Simulation summary

diffusion of the O vacancy along the (210) twin boundary in monoclinic HfO₂, charge +2 | HSE06 hybrid DFT (remark: the same calculation in r2SCAN missed its lab check; no finite-size charge correction; the two grains differ in potential) | barrier height for diffusive migration along [001] 1.02 eV | migration activation energy in-plane, at right angles to [001] 1.83 eV | lowest-direction migration energy relative to bulk 0.18 eV
Cl-covered Ge(111), reaction P(SiH3)3(g) + Cl* → P(SiH3)2* + SiH3Cl(g) (exchange with a surface group; the two bonds swap partners) at a surface Ge atom, 1.25 nm² cell | HSE06-D3(BJ)//r2SCAN+rVV10 with a ωB97M-V cluster correction (remark: not checked against measurements) | precursor-state adsorption energy before reaction (negative = bound) -0.40 eV | E(separated products) − E(separated reactants) -0.12 eV | reaction energy to the adsorbed product state, referenced to the separated reactants, before desorption -0.37 eV | ΔE_des of the gaseous product 0.25 eV
GaAs, defect pair of a Ga-on-As antisite and a Zn atom occupying a Ga lattice site (Ga_{As}–Zn_{Ga}), charge 0, spin 1/2, about Cs symmetry, nucleus: As with 4 Ga at 2.46 to 2.48 Å, 3.77 Å from the atom with the most spin, mean of 2 alike | HSE06 hybrid DFT (remark: probably depends on the cell's size; the isotropic part lacks core polarization; in a test radical the isotropic part was over 25% off the all-electron value) | isotropic hyperfine coupling to arsenic-75 20.0 MHz | ⁷⁵As anisotropic HFCC (A∥ − A_iso)/2 11.8 MHz
Nb_Mo+C_S complex, two substituents on neighbouring sites, in isolated free-standing monolayer 2H-MoS₂ | r2SCAN+rVV10 with spin–orbit coupling (remark: such values missed their lab check) | (+1/0) defect level above the top of the valence band -0.16 eV | (+1/0) defect level below the bottom of the conduction band 1.88 eV | (+1/0) charge transition level relative to the vacuum level -6.28 eV | (0/-1) defect level above the top of the valence band 0.67 eV | (0/-1) defect level below the bottom of the conduction band 1.06 eV | (0/-1) charge transition level relative to the vacuum level -5.46 eV
amorphous SiO₂ terminated by -OSi(CH₃)₃ at 2.1 nm⁻² and -OH at 2.1 nm⁻², etch step (*O)3Si(OH) + HCl(g) → (*O)3SiCl + H2O(g) (HCl replacing OH), at the Si that starts bonded to O at 1.60, O at 1.61, O at 1.62 and O at 1.65 Å, whose 1.62 Å bond breaks, 1.45 nm² cell | HSE06-D3(BJ)//r2SCAN+rVV10 with a ωB97M-V cluster correction (remark: r2SCAN+rVV10 missed its lab check on barriers; one patch of a glass that a learned potential made; one site of one small amorphous model) | activation energy Ea with respect to the adsorbed reactant state 1.26 eV | ΔETS vs. isolated reactants 1.02 eV | backward barrier from the surface-bound products 0.57 eV | overall Ea (max. rise from any state to a later one, incl. desorption) 1.26 eV
conversion of adsorbed CH₃CH(CH₃)OH to adsorbed CH₃CH(CH₃)O plus adsorbed hydrogen on Ru(0001) covered beforehand by 1.3 DMBD per nm², 1.59 nm² cell, dmbd: 2,3-dimethylbutadiene | rev-vdW-DF2 (remark: this method missed its lab check on clean surfaces' barriers; the clean surface's cell may differ in width) | TS energy shift, covered minus clean surface, gas-referenced -0.04 eV
hydroxylated monoclinic ZrO₂ (001) surface with 7.5 bridging OH/nm², after uptake of 5.6 HCl/nm², 1.07 nm² cell | r2SCAN+rVV10 (remark: a rebuilt layer, which a real surface needn't reach; from a provisional projection) | bond-averaged H-O ICOHP for added H atoms with O coordination number 1 -8.57 eV | avg. H-O bond order from ICOBI, added H on 1 O 0.68
tetragonal TiSrO₃, Rh atom occupying a Ti lattice site (Rh_{Ti}), charge +1, spin 1, about C1 symmetry, nucleus: O with 1 Rh at 1.86 Å, 1 Ti at 2.14 Å and 2 Sr at 2.68 to 2.75 Å, 1.86 Å from the atom with the most spin | PBEsol on HSE06 geometries (remark: some of the distortion may be the host's own) | isotropic ¹⁷O hyperfine constant A_iso -4.31 MHz | anisotropic ¹⁷O hyperfine coupling constant b (A∥ = a + 2b) 11.7 MHz | quadrupolar coupling constant χ of oxygen-17 -3.38 MHz | atomic spin population (Voronoi partitioning) 0.308 electrons
O dangling bond (backed by three Hf) near the interface of amorphous HfO₂ on monolayer WS₂, 1.8 Å into the amorphous HfO2 from interface 1, total charge 0, reaction: O-H + H′2 → O-H′ + HH′ | r2SCAN+rVV10 (remark: one path at one site in one model; an end point may not be fully relaxed; more than one step, with one saddle converged; not checked against measurements) | energy at the top of the reaction barrier, taking the isolated uncharged passivated site plus H₂ in vacuum as zero 1.01 eV
3C-SiC, Mn atom occupying a Si lattice site (Mn_{Si}), 3C polytype, charge +1, spin 1, about Td symmetry, nucleus: Si with 4 C at 1.88 to 1.89 Å, 5.34 Å from the atom with the most spin, mean of 12 alike | HSE06 hybrid DFT (remark: may be spin-contaminated) | atomic spin population (Voronoi partitioning) 0.001 electrons
SiI₃CH₃* dissociation to CH₃* + SiI₃* on Mo₅Si₃(110)-Si | optB88-vdW//rev-vdW-DF2 (remark: not checked against measurements) | ΔE of reaction with adsorbates at infinite separation -0.92 eV
amorphous In-Ga-Zn oxide (In:Ga:Zn = 3:1:1), O atom (bonded to 3 In and 1 Ga; to 2 In and 1 Ga without the defect; 2.64 Å from the defect) at interstitial H (charge -1; as H on metal; nearest metals In at 1.9 Å, In at 2.0 Å, Zn at 2.7 Å, Ga at 2.9 Å and In at 3.4 Å) | LAK on r2SCAN geometries (remark: such values missed their lab check; a learned potential made the glass; usually not the lowest form at this charge) | C_Q(¹⁷O) -3.17 MHz
elementary step BH₃* → BH₂* + H* on the Rh(111) surface precovered by 2.5 Me-amd nm⁻², 1.57 nm² cell, Me-amd: N,N'-dimethylacetamidinate | rev-vdW-DF2 (remark: this method missed its lab check on clean surfaces' barriers) | ETS − EIS, with the adsorbed reactant as initial state 0.11 eV | reverse activation barrier from the separately adsorbed products 0.25 eV
AlN(10-10), with one OH on each top Al and one H on each top N, band of the rock of CH3 bonded to N (the 2nd highest in wavenumber of 3 such; 3 modes per cell) at the reacting site after the step O-H* + Hf(NMe2)4 → O-Hf(NMe2)3* + HNMe2, 0.9 nm² cell | DFT (PBEsol) (remark: the product may have lower forms) | intensity-weighted ⟨ν̃_harm⟩ 1101 cm⁻¹
MoBr(a) → Mo(a) + Br(a) dissociation step on the Mo(111) facet | RPBE//rev-vdW-DF2 (remark: only an estimate, as no saddle converged) | ETS − EIS, with the adsorbed reactant as initial state 0.42 eV
RuSi (space group Pm-3m), dissolved Ga, rich limits set by the pure elements or spontaneous vacancies, ignoring other compounds | r2SCAN meta-GGA (remark: this method missed its lab check; may not be converged with the cell's size; this route is in doubt) | Ru-rich equilibrium activation enthalpy of diffusion via V_Ru, with its most stable site as the zero of energy 7.61 eV | activation energy for Si-vacancy-mediated diffusion at equilibrium under Ru-rich conditions, referenced to the most stable site 2.03 eV | activation energy for Ru-vacancy-mediated diffusion at equilibrium under Si-rich conditions, referenced to the most stable site 6.80 eV | Si-rich equilibrium activation enthalpy of diffusion via V_Si, with its most stable site as the zero of energy 2.30 eV
(0001) surface of β-Si₃N₄ bearing 6.0 NH₂ and 6.0 NH per square nanometer, band of the bend of NH bonded to two Si (mixed with the antisymmetric Si-N stretch of NH bonded to two Si; the lower in wavenumber of 2 such; one mode per cell) at the reacting site after the step Ru(chd)(CO)3 → Ru(chd)(CO)2* + CO (chd = 1,3-cyclohexadiene), 1.5 nm² cell | r2SCAN+rVV10 (remark: such values missed their lab check in r2SCAN+rVV10; the product may have lower forms) | harmonic vibrational frequency 1153 cm⁻¹ | harmonic wavenumber with deuterium substituted for hydrogen 1043 cm⁻¹
Re (space group P6₃/mmc), unsupported (0001) film with a thickness of 0.22 nm, made, 1 atomic layer | r2SCAN meta-GGA (remark: the relaxation wasn't fully converged; magnetic here, unlike the bulk, perhaps spuriously) | N(EF) 1.22 states/(eV atom)
a-In-Ga-O (cation ratio In:Ga = 2:1), Ga atom (neighbours O at 1.82, 1.85, 2.09 and 2.10 Å; H at 1.55 Å; nearest metal In at 3.20 Å; 1.55 Å from the defect) at an O vacancy holding one H (charge -1; as H on metal; the missing O was bonded to 1 In and 2 Ga; nearest metals Ga at 1.7 Å, Ga at 1.9 Å, In at 1.9 Å, In at 3.2 Å and In at 3.3 Å) | HSE06 ΔSCF on r2SCAN geometries (remark: not checked against measurements; a learned potential made the glass; it may ionize in a larger cell; metals trap two of the electrons, and in HSE06 such forms are almost never as stable as charge +1; without the cell's charged background, about 0.2 eV higher per unit of positive charge) | Ga 2p BE shift vs. mean Ga BE of the defect-free film -0.45 eV
Si-O bond cleavage in Si(OH)₃-OH by HF₂⁻ in aqueous solution, 4 further explicit waters, etchant at 1 mol/L, associative path | LC-ωPBE-D3(BJ)/SMD//B3LYP-D4 (remark: this method missed its lab check; the change with temperature is unreliable) | log₁₀(k_TST/s⁻¹) per bond (80 °C, [etchant] = 1 M) 3.1
surface reaction N₂H₄* → NH₂NH* + H* over Ir(211) in the presence of 1.6 adsorbed acac groups per nm², 1.82 nm² cell, acac: acetylacetonate | RPBE//rev-vdW-DF2 (remark: the layer rearranges into a higher form than its reference, and a lower one may exist; the layer has a lower arrangement that the search missed; the layer rearranges into a lower form than its reference; the search may have missed a lower arrangement of the layer) | ETS − EIS, with the adsorbed reactant as initial state 0.86 eV | reverse activation barrier from the separately adsorbed products 1.22 eV
Ta₂N (space group P-31m), Sᵢ migration, at rest S takes a site of N and pushes that atom out | RPBE on rescaled r2SCAN geometries (remark: not checked against measurements; the lowest interstitial has a host atom off its site, which may take a high barrier to reach; in the undisturbed crystal it would dissolve less, bind to vacancies more strongly and perhaps move faster; reaching this path from the most stable site may cost more) | activation energy for migration in the (001) plane neglecting zero-point energy 1.72 eV | activation energy for migration in the (001) plane including r2SCAN zero-point energy 1.69 eV
theta-Al₂O₃, defect pair of a Ga atom occupying an Al lattice site and a Mg atom occupying an Al lattice site (Ga_{Al}–Mg_{Al}), charge 0, spin 1/2, on the Al site with 4 O at a mean 1.77 Å and the Al site with 6 O at a mean 1.93 Å, about C1 symmetry, nucleus: O with 2 Al at 1.82 to 1.97 Å and 1 Mg at 2.13 Å, with the most spin | DD-PBE0 on HSE06 geometries (remark: HSE06, which gave the structure, may spread the hole too far) | isotropic ¹⁷O hyperfine constant A_iso -58.0 MHz | anisotropic ¹⁷O hyperfine coupling constant b (A∥ = a + 2b) -129 MHz | quadrupolar coupling constant χ of oxygen-17 -15.0 MHz | atomic spin population (Voronoi partitioning) 0.863 electrons
Si(100)-2×1 saturated with one NH₂ and one H per dimer (NH₂ groups aligned on one side of the row), band of the antisymmetric N-H stretch of NH2 bonded to Si (2 modes per cell) at the reacting site before the step N-H* + Hf(NEtMe)4 → N-Hf(NEtMe)3* + HNEtMe, 1.2 nm² cell | rev-vdW-DF2 (remark: not checked against measurements) | surface-normal component of the infrared intensity per cell 1.8 km/mol
gaseous CoH2, name: cobalt dihydride | G0W0@ωB97X-D3(BJ)//ωB97X-D3(BJ) (remark: not checked against measurements) | ionization energy of occupied level 1, counted from the highest, degenerate levels grouped 10.1 eV | ionization energy of occupied level 2, counted from the highest, degenerate levels grouped 11.6 eV | ionization energy of occupied level 3, counted from the highest, degenerate levels grouped 12.0 eV | ionization energy of occupied level 4, counted from the highest, degenerate levels grouped 12.6 eV | ionization energy of occupied level 5, counted from the highest, degenerate levels grouped 14.1 eV | ionization energy of occupied level 6, counted from the highest, degenerate levels grouped 15.1 eV
stibnite Sb₂S₃, Mo atom occupying a Sb lattice site (Mo_{Sb}), on the 4c site with 5 S neighbours at a mean 2.70 Å | r2SCAN+rVV10 | shortest Mo–S bond length, q = +3 2.29 Å | off-centre displacement of the Mo atom at charge +3 0.24 Å | shortest Mo–S bond length, q = +2 2.31 Å | off-centre displacement of the Mo atom at charge +2 0.25 Å | shortest Mo–S bond length, q = +1 2.42 Å | off-centre displacement of the Mo atom at charge +1 0.32 Å
OH-covered a-InGaZnO₄ with 6.9 OH nm⁻², reaction O-HfCl3* + H2O → O-HfCl2(OH)* + HCl (co-reactant's ligand exchange; following O-H* + HfCl4 → O-HfCl3* + HCl; the grafted Hf is bonded to one O and one OH of the surface), 1.16 nm² cell | transition-state theory on r2SCAN+rVV10 (remark: this method missed its lab check on barriers; a higher saddle may lie on the way; one patch of a glass that a learned potential made; other bonds change too; the products lie above the transition state; the reference surface relaxed to a lower form; the saddle may be that of another motion) | base-10 logarithm of the per-site rate (s⁻¹, per free site) of barrier crossing from the gas at 1 Torr and 300 °C 2.5 | base-10 logarithm of the per-site rate (s⁻¹, per free site) of barrier crossing from the gas at 1 Torr and 400 °C 2.7 | log10 k (s⁻¹) for barrier crossing from the adsorbed state, 100 °C -2.6 | log10 k (s⁻¹) for barrier crossing from the adsorbed state, 200 °C 0.9 | log10 k (s⁻¹) for barrier crossing from the adsorbed state, 300 °C 3.2 | log10 k (s⁻¹) for barrier crossing from the adsorbed state, 400 °C 4.8